Simulation summary

Compound, Space group, Case, Functional, Remark, E_f [eV]
Al7Cu, P4/mmm, "neutral Cu_Al center (site 3 of 4), supercell size: 32 atoms, chemical potential limit: Al-rich", DFT (r2SCAN), doubtful, 0.26
AlGa3N3As, Cm, "neutral N_As center, relative to the pure elements, supercell of 32 atoms", DFT (PBEsol), -, -2.23